Mg2HgZnS4 [P3m1] | PBEsol | B<sub>0</sub>: 62 GPa
CsTlO<sub>2</sub> [R-3m], biaxially strained by -2.25% in the (0001) plane | r2SCAN+D3(BJ)-ATM | ε<sub>s</sub>: 14.8
MgY<sub>2</sub>Cu [P4/mmm] | HSE06 | B<sub>0</sub>: 51 GPa
Au2PSe4 [I-42m] | HSE06 | D(E) averaged from about 0.2 eV below to about 0.2 eV above E<sub>F</sub>: 0.666 states/eV per atom
SnGe<sub>8</sub>C [R3m] | HSE06 | mean atomic volume: 21.8 Å³ per atom
HfZrTi2N4 [Pmm2] | PBEsol | elastic-constant Debye temperature T<sub>D</sub>: 651.9 K
NbMo3Pd8 [C2/m] | r2SCAN | B<sub>0</sub>: 232 GPa
Ti2HgCl4 [C2/m], at 1.5 GPa | HSE06+D3(BJ) | computed lowest direct bandgap: 0.889 eV
BeCd<sub>3</sub>Te<sub>4</sub> [I-42m] | LDA | computed E<sub>gap</sub>: 1.20 eV
Cu<sub>2</sub>AsTe [P-6m2] | HSE06 | D(E) averaged from about 0.2 eV below to about 0.2 eV above E<sub>F</sub>: 0.443 states/eV per atom | average Fermi velocity: 8.480 10⁵ m/s
SnSiC [Cm] | r2SCAN+SOC | E<sub>form</sub>: 0.57 eV/atom
PdNiSi [P4/nmm] | LDA | mean atomic volume: 12.2 Å³ per atom
CdAs<sub>2</sub> [I4<sub>1</sub>22], -1.6% [110] uniaxial strain | HSE06 | computed E<sub>gap</sub>: 0.84 eV [lab value: unstrained CdAs2 (tetragonal, I4122): band gap = 1.0 eV]
L12 TiIr<sub>3</sub> | HSE06 | D(E) averaged from about 0.4 eV below to about 0.4 eV above E<sub>F</sub>: 0.534 states/eV per atom
Ba2SrPbPt2O6 [Cm] | vdW-DF-cx | computed lowest direct bandgap: 0.898 eV
Sr<sub>3</sub>La<sub>2</sub>O<sub>5</sub>Te [P4/mmm] | LDA | E<sub>form</sub>: -2.85 eV/atom